Computed values

r²SCAN predicts that the Mo-H pair (Mo on Cu's site and interstitial H) in Cu (#225) (separated by 1.87 Å, 4 host atoms adjacent to both, 5 Cu around H, 108-site supercell) has an excess relaxation volume of the pair over the two separated defects combined of 0.4 Å^3, a greatest distance moved by a host atom of 0.08 Å, a Bader charge on Mo of 0.57 e, a shortest molybdenum-copper distance of 2.56 Å, a displacement of Mo from the ideal lattice site of 0.05 Å and a Bader charge on H of -0.33 e.